formula & case & method & remark & result \\
\hline
amorphous Si$_3$N$_4$ film surface with NH$_2$ and NH site densities of 4.3 and 4.3 nm⁻², respectively & reaction N-H* + Ir(MeCp)(chd) → N-Ir(chd)* + MeCpH (Ir(MeCp)(chd) = (1,3-cyclohexadiene)(methylcyclopentadienyl)iridium), 1.16 nm² of surface per supercell & optB88-vdW//r²SCAN+rVV10 & r2SCAN+rVV10 missed its lab check on barriers; a higher saddle may lie on the way; its edge-sharing tetrahedra may be unusually reactive; one patch of a glass that a learned potential made; the slab has a lower form & activation barrier (from the adsorbed state) 1.78 eV; transition-state energy (relative to the separated reactants) 0.70 eV \\
TiN (100), bare & reaction CH3S* + H2 → MeSH + H* at a full inhibitor layer of methanethiol (bound by MeSH → CH3S* + ½ H2; 6.2 per nm²), 1.78 nm² of surface per supercell & RPBE//r²SCAN+rVV10 & r2SCAN+rVV10 missed its lab check on layers' densities and losses & activation barrier (from the adsorbed state) 0.88 eV; transition-state energy (relative to the separated reactants) 1.14 eV; reaction energy (from the separated reactants to the adsorbed products) 0.85 eV; reaction energy (from the separated reactants to the separated products) 0.64 eV; desorption energy of the gaseous product -0.21 eV \\
Ru(0001)-(2×2)-O (0.25 ML, hcp sites) & reaction [C6H6N]* + MoCl5 → Cl* + [C6H6N]MoCl4* at a full inhibitor layer of aniline (bound by aniline → C6H6N* + ½ H2; 4.0 per nm²), 1.76 nm² of surface per supercell & rev-vdW-DF2//r²SCAN+rVV10 & not checked against measurements; an unconfirmed saddle; the adsorbed precursor is ionized, so this holds only at about one per cell & activation barrier (from the adsorbed state) 2.37 eV \\
methylated a-SiO$_2$ (SiOCH model) with 2.8 Si-CH$_3$ and 1.4 OH per nm² & reaction O-H* + Co(iPr-amd)2 → O-Co(iPr-amd)* + HiPr-amd (Co(iPr-amd)2 = bis(N,N'-diisopropylacetamidinato)cobalt), 1.45 nm² of surface per supercell & HSE06-D3(BJ)//r²SCAN+rVV10 & r2SCAN+rVV10 missed its lab check on barriers; one patch of a glass that a learned potential made; the slab may have a lower form & activation barrier (from the adsorbed state) 0.19 eV; transition-state energy (relative to the separated reactants) -1.01 eV \\
bare W(110) & reaction C3H9Si* → CH3* + C2H6Si* at a full inhibitor layer of chlorotrimethylsilane (bound by SiMe3Cl → SiC3H9* + Cl*; 2.0 per nm²), 1.48 nm² cell & rev-vdW-DF2//r²SCAN+rVV10 & r2SCAN+rVV10 missed its lab check on layers' densities and losses & activation barrier 0.67 eV \\
amorphous WO3 with 4.1 OH per nm² (a model of tungsten's native oxide), carrying the product of MoO2(acac)2 → MoO2(acac)* + acac* & reaction MoO2(acac)* + H2 → (MoO2(acac)·H2)* (with its H-H bond parted), 1.46 nm² cell & optB88-vdW//r²SCAN+rVV10 & not checked against measurements; a spin crossing wasn't calculated; one patch of a glass that a learned potential made; the path was followed in a higher electronic state; the precursor's own reaction is doubtful & activation barrier (from the adsorbed state) 1.69 eV; transition-state energy (relative to the separated reactants) 1.58 eV \\
bare Rh(111) & reaction [C5H14NSi]* + Ru(EtCp)2 → EtCp* + [C5H14NSi]Ru(EtCp)* (Ru(EtCp)2 = bis(ethylcyclopentadienyl)ruthenium) at a full inhibitor layer of (dimethylamino)trimethylsilane (bound by SiMe3(NMe2) → SiC5H14N* + ½ H2; 2.0 per nm²), 0.99 nm² cell & rev-vdW-DF2//r²SCAN+rVV10 & not checked against measurements; crowded by its periodic images; from a constrained structure, not a true saddle; its electronic state is in doubt; r2SCAN+rVV10's magnetism here may be an artefact & activation barrier (from the adsorbed state) 6.21 eV \\
product state of O-H* + MoO$_2$Br$_2$ → O-MoO$_2$Br* + HBr on hydroxylated monoclinic ZrO$_2$($\bar{1}$11) (4.5 bridging OH nm⁻²) & reaction MoO2Br* + H2 → MoHO2* + HBr, 1.33 nm² of surface per supercell & optB88-vdW//r²SCAN+rVV10 & not checked against measurements; the adsorbed and transition states count from slightly different forms of the surface; the reference surface relaxed to a lower form & activation barrier (from the adsorbed state) 1.73 eV \\
amorphous HfO2 with 6.7 OH per nm², carrying the product of Ru(tmm)(CO)3 → Ru(tmm)(CO)2* + CO & reaction Ru(tmm)(CO)2* + H2 → RuH(CO)2(tmm·H)* (and then RuC6H8O2 leaves to the gas), 1.19 nm² of surface per supercell & ωB97M-V//r²SCAN+rVV10 & not checked against measurements; one patch of a glass that a learned potential made & activation barrier (from the adsorbed state) 0.71 eV; transition-state energy (relative to the separated reactants) 0.54 eV; reaction energy (from the separated reactants to the adsorbed products, with the surface annealed) -0.90 eV; reaction energy (from the separated reactants to the separated products, with the surface annealed) -0.05 eV; desorption energy of the gaseous product 0.85 eV \\
amorphous Al2O3 with 7.2 OH per nm² & reaction O-H* + MoO2(acac)2 → O-MoO2(acac)* + Hacac (MoO2(acac)2 = bis(acetylacetonato)dioxomolybdenum) at a full inhibitor layer of acetic acid (bound by AcOH + OH* → C2H3O2* + H2O; 5.4 per nm²), 1.11 nm² cell & HSE06-D3(BJ)//r²SCAN+rVV10 & not checked against measurements; crowded by its periodic images; one patch of a glass that a learned potential made; the inhibitors move aside, over an unknown barrier; the reference layer relaxed to a lower form; the slab has a lower form & activation barrier (from the adsorbed state) 2.77 eV \\
amorphous InGaZnO$_4$ surface with an OH density of 6.9 nm⁻² & reaction O-H* + Ru(PhEt)(Et-chd) → O-Ru(PhEt)(Et-chd·H)* (Ru(PhEt)(Et-chd) = (1-ethyl-1,4-cyclohexadiene)(ethylbenzene)ruthenium), 1.16 nm² of surface per supercell & optB88-vdW//r²SCAN+rVV10 & r2SCAN+rVV10 missed its lab check on barriers; a lower path may exist; crowded by its periodic images; one patch of a glass that a learned potential made; the slab has a lower form & activation barrier (from the adsorbed state) 1.00 eV; transition-state energy (relative to the separated reactants) -0.39 eV \\
clean copper (111) surface & reaction Si(OH)(OtBu)3 → C12H27O4Si* + H* (by C-H scission; Si(OH)(OtBu)3 = tris(tert-butoxy)(hydroxy)silane), 1.48 nm² of surface per supercell & RPBE//r²SCAN+rVV10 & r2SCAN+rVV10 missed its lab check on barriers & activation barrier (from the adsorbed state) 1.96 eV; transition-state energy (relative to the separated reactants) 2.75 eV \\
bare cubic TaN(100), distorted & reaction Hacac → acac* + H* (by O-H scission, with the H going to the surface's N; Hacac = acetylacetone (enol)), 1.54 nm² cell & RPBE//r²SCAN+rVV10 & r2SCAN+rVV10 missed its lab check on barriers; a lower path may exist; a structure isn't fully relaxed; its electronic state is in doubt; the ideal slab's distortion is peculiar to this cell & activation barrier (from the adsorbed state) 1.29 eV; transition-state energy (relative to the separated reactants) 0.14 eV \\
dimerized (100) face of Si$_{0.5}$Ge$_{0.5}$ (2×1 reconstruction, every dimer atom singly H-terminated) & reaction MoOCl4 → MoOCl3* + Cl* (opening one of the surface's Si-Ge bonds), 1.22 nm² of surface per supercell & optB88-vdW//r²SCAN+rVV10 & r2SCAN+rVV10 missed its lab check on barriers; a lower path may exist; a spin crossing wasn't calculated; a structure isn't fully relaxed; an electron probably moves on adsorption; its electronic state is in doubt; one random arrangement of the alloy; other bonds change too & activation barrier (from the adsorbed state) 0.88 eV \\
Si(110):H with one Si–H bond per top-layer atom & reaction Ge2H6 → GeH2(GeH3)* + H* (opening one of the surface's Si-Si bonds), 1.25 nm² of surface per supercell & ωB97M-V//r²SCAN+rVV10 & r2SCAN+rVV10 missed its lab check on barriers; a higher saddle may lie on the way; other bonds change too & activation barrier (from the adsorbed state) 2.70 eV; transition-state energy (relative to the separated reactants) 2.38 eV \\
amorphous MoO3 with 4.1 OH per nm² (a model of molybdenum's native oxide) & reaction C6H11* + H2O → C6H12O + H* at a full inhibitor layer of 3-hexyne (bound by hexyne + H* → C6H11*; 2.7 per nm²), 1.46 nm² cell & r²SCAN+rVV10 & this method missed its lab check on layers' densities and losses; a higher saddle may lie on the way; an unconfirmed saddle; one patch of a glass that a learned potential made & activation barrier (from the adsorbed state) 1.91 eV; transition-state energy (relative to the separated reactants) 0.94 eV \\
0.50 ML O/Mo(110) in the (2×1) phase (3-fold hollow sites) & reaction Hf(NEtMe)4 → Hf(NEtMe)3* + NEtMe* (Hf(NEtMe)4 = tetrakis(ethylmethylamido)hafnium), 1.12 nm² of surface per supercell & r²SCAN+rVV10 & this method missed its lab check on barriers; a lower path may exist; crowded by its periodic images & activation barrier (from the adsorbed state) 0.21 eV; transition-state energy (relative to the separated reactants) -2.72 eV \\